Experimentally, Fe3Al (D03, Fm-3m) at ambient pressure has an ordered moment of 1.46 μB (for Fe, 298 K, A site, neutron diffraction). D03 Fe3Al (at 12 GPa) was studied in DFT-PBE, where its density of electronic states g(E) within roughly 0.2 eV on either side of the Fermi level equals 0.857 states/eV per atom, its mean Fermi velocity ⟨v_F⟩ equals 2.452 10⁵ m/s, its spin polarisation in the vicinity of the Fermi level equals -31.72 % and its maximum local spin moment equals 2.273 Bohr magnetons. Within DFT-PBEsol, orthorhombic WRuO4 (Cmmm) (+2% biaxial strain in the (010) plane, other dimensions held) is found to have a density of electronic states g(E) within roughly 0.2 eV on either side of the Fermi level of 0.486 states/eV per atom, an energy difference ΔE with respect to the unstrained lattice of 17.75 meV/atom and a half-trace of the in-plane stress tensor (compression negative) of 12.96 GPa. CuPt-ordered GaAs0.5Sb0.5 (at 6 GPa) was studied in DFT-PBE, where its density of electronic states g(E) within roughly 0.2 eV on either side of the Fermi level equals 0.016 states/eV per atom. MgCuZn2O4 (P3m1) (on the lattice of MgCdZn2O4) was studied in WC, where its density of electronic states g(E) within roughly 0.2 eV on either side of the Fermi level equals 0.441 states/eV per atom, its spin polarisation in the vicinity of the Fermi level equals -46.60 % and its maximum local spin moment equals 0.325 Bohr magnetons.